Calculated properties

* Ca2AsI [R-3m]: r²SCAN+rVV10 incompressibility 36 GPa
* LuTe3 [P21/c]: r²SCAN+rVV10 incompressibility 28 GPa